DFT results

rock-salt AlN was studied in SCAN, where its calculated E_g equals 5.42 eV. Measurements on AlN (2H, P63mc) find a band gap of 6.2 eV (300 K).
TiCr3Si4 [R3] (on the lattice of Cr3MnSi4) was studied in PBE, where its calculated E_g equals 0.00 eV.
ZnCdTe2 [R3m] was studied in PBE0@PBE, where its calculated E_g equals 2.03 eV.
SnGe10Si [Pm] (+2.25% shear strain between [001] and [010]) was studied in PBE, where its calculated E_g equals 0.00 eV.